Simulation summary

rev-vdW-DF2 predicts that SiI₂OCH(CH₂N(CH₃)₂)(CH₃)* → SiIOCH(CH₂N(CH₃)₂)(CH₃)* + I* on the Ni-terminated δ-Ni₂Si(100) surface (b < a < c) (remark: not checked against measurements) has a reaction energy at infinite separation of the adsorbed species of -0.48 eV.
r2SCAN+rVV10 predicts that an unsupported 8-cation-layer HfO₂ (110) slab cleaved from the monoclinic P21/c phase (with 1 H2O taken up on each face per 38 Å² cell) (remark: not checked against measurements) has an ECoN in cation layer 1 from the surface (mean of both sides) of 5.9, an ECoN in cation layer 2 from the surface (mean of both sides) of 6.7, an ECoN in cation layer 3 from the surface (mean of both sides) of 6.7 and an ECoN in cation layer 4 from the surface (mean of both sides) of 6.7.